DFT results

Crystal & Case & Theory & Remark & 200 K lattice thermal conductivity [W/mK] & 400 K lattice thermal conductivity [W/mK] & 600 K lattice thermal conductivity [W/mK] \\
\hline
beta-SiC & silicon-site iridium, q = +1, defect density 1×10²⁰ cm⁻³, without phonon-carrier scattering & HSE06 (partly with r2SCAN force constants) + T-matrix and Boltzmann transport & the same calculation in r2SCAN missed its lab check on dopants that give free carriers; the defect's scattering is probably a little low; from a small supercell, whose images affect the defect strongly & 211 & 152 & 116 \\